Simulation summary

Cd2Zn6S7Se (space group P3m1) ((0001)-plane biaxial strain: +1.6%) was studied in HSE06@PBE, where its calculated bandgap equals 2.43 eV.